Simulation summary

Calculations on the dissociation of adsorbed PF$_2$O into adsorbed PFO and F on Mo(110) with rev-vdW-DF2 (remark: not checked against measurements) yield a ΔE of reaction with adsorbates at infinite separation of -0.65 eV. With transition-state theory on rev-vdW-DF2//r2SCAN+rVV10, we obtain for the reaction OctPO3H2 → C8H18O3P* + H* (by O-H scission, with the H going to the surface's N; OctPO3H2 = octylphosphonic acid) on clean TiN(100) surface (1.78 nm² cell, gas at 10 Pa) (remark: this method missed its lab check on sticking probabilities; crowded by its periodic images; no saddle was found; the adsorbed molecule has all but reacted) a log10 of the site-normalized forward reaction rate in s⁻¹ at 250 °C, treating the reaction as irreversible of 4.2. Calculations on the dissociation of AsFBr2 into AsBr2 and F in the gas phase with r2SCAN-D4//ωB97X-D3(BJ) (remark: not checked against measurements) yield a bond dissociation energy at 0 K of 4.41 eV. Calculations on the gas-phase reaction MoO2Br2 + HOSiH2OSiH2OH → MoO2(OSiH2OSiH2OH)Br + HBr (second reactant: a molecular model of a pair of neighbouring silanols; surface modeled: silica) with PW6B95-D3(BJ)//ωB97X-D3(BJ) (remark: not checked against measurements; a proton relay through the neighboring OH wasn't searched, and can be far lower; another of the model's groups binds in the highest saddle, which may lie too low) yield an enthalpic barrier at 298 K from infinitely separated reactants along the singlet reaction path of 2.4 kJ/mol. With rev-vdW-DF2, we obtain for C-covered Ru(10-15) surface (atomic C adlayer) (1.35 nm² cell) (remark: the surface itself rearranges; may be far too high, as forms that rebuild the surface were set aside) a surface work function at 14.0 adsorbates/nm² of 6.06 eV and a mean atoms-in-molecules (Bader) net charge per adsorbate at 14.0 per square nanometre of -0.54 e. With rev-vdW-DF2, we obtain for N$_2$ on the Al/Rh-terminated (110) surface of RhAl (remark: this method missed its lab check on binding energies) a harmonic Gibbs free energy of adsorption at 10 Pa and 200 °C of 0.54 eV, a harmonic Gibbs free energy of adsorption at 10 Pa and 300 °C of 0.76 eV and a harmonic Gibbs free energy of adsorption at 10 Pa and 400 °C of 0.97 eV. With ωB97M-V/SMD//B3LYP-D4, we obtain for the aqueous cleavage of the Ge-O bond of GeH3-OH by H2O2 (keeping its O-O bond) (3 further explicit waters, etchant at 1 mol/L, associative path) (remark: this method missed its lab check) a ΔG‡ at 25 °C (maximum rise in G from the reactants or any prior minimum) of 91.0 kJ/mol, a log10 of the pseudo-first-order Eyring rate constant per bond in s⁻¹ at 25 °C and 1 mol/L etchant of -3.2 and an Eyring log(k$_2$/M⁻¹ s⁻¹) per bond at 25 °C and infinite dilution of -3.2. With ωB97M-V//ωB97X-D3(BJ), we obtain for gaseous MoCl2(NH2) (name: amidodichloromolybdenum) (remark: not checked against measurements) an IP_vert of 8.70 eV, an adiabatic ionization energy of 8.34 eV, an EA_v of 1.04 eV, an adiabatic electron affinity EA_ad of 1.56 eV and a vertical electron detachment energy of the anion of 2.71 eV.